Calculated properties

compound	system	method	remark	thermochemical threshold at 0 K [eV]
the gas-phase dissociative ionization e⁻ + GeFCl → GeCl⁺ + F + 2 e⁻	-	CCSD(T)//ωB97X-D3(BJ)	not checked against measurements	12.82
the gas-phase dissociative electron attachment e⁻ + Ru(acac)2(CO) → Ru(acac)(CO)⁻ + acac	acac: acetylacetonato	PBE0-D3(BJ)//ωB97X-D3(BJ)	not checked against measurements; a ground state's spin is unsure	2.55